First-principles data

At the GGA-PBEsol level, AgNi2Sn (Fm-3m) shows a N(E) within ~0.2 eV of E_F of 0.544 states/eV per atom and a Fermi velocity averaged over the Fermi surface of 6.386 10⁵ m/s. At the rev-vdW-DF2 level, Sc2In2AlN5 (R3m) (remark: doubtful: it includes the strain energy of another functional's geometry) shows an E_f of -1.02 eV/atom.